First-principles data

## La2SiO5 (space group P21/c), Hf substituting for La (7-fold site), 1 in 8
AM05 results
net spin moment of the cell: 1 μB
largest spin moment on one atom: 0.185 μB

## Na₂BaMgP₂O₈ (space group P3̄), point defect S_O (5-fold site), 1 in 24
vdW-DF-C09 results
remark: doubtful: it includes the strain energy of another functional's geometry
substitution energy: 3.19 eV

## eta2-AlCu (space group C2/m), Ni substituting for Cu (site 2 of 3), 1 in 15
LDA results
remark: doubtful: it includes the strain energy of another functional's geometry
substitution energy: -0.96 eV

## (101̄0)-oriented Y₃PdIn₂Al₃ surface (space group P6̄2m), 18.5 Å film
HISS results
remark: doubtful: it includes the strain energy of another functional's geometry
surface energy: 1.30 J/m²